{"compound": "ordered TiSe0.5S0.5", "space_group": "P-3m1, trigonal", "method": "DFT-PBEsol", "ΔH_f [eV/atom]": -1.40}
{"compound": "La2NiCuGe2", "space_group": "P-6m2", "method": "MACE-MPA-0 (machine-learned potential)", "ΔH_f [eV/atom]": -0.70}
{"compound": "Cr2WCo5", "space_group": "Cmmm, orthorhombic", "method": "SevenNet-0 (machine-learned potential)", "ΔH_f [eV/atom]": 0.00}
{"compound": "ScTiRu", "space_group": "Pmmm, orthorhombic", "method": "PET-OMat-S (machine-learned potential)", "ΔH_f [eV/atom]": -0.37}